DFT results

At the DFT-PBEsol level, Co (cobalt) (Fm-3m, no. 225) (under (111)[11-2] shear, all other stress components relaxed) (remark: past the first instability in PBEsol) shows a shortest Co–Co bond length at peak stress among bonds present in the unstrained crystal of 2.41 angstrom and a longest Co–Co bond length at peak stress (bonds as defined in the unstrained crystal) of 2.62 angstrom.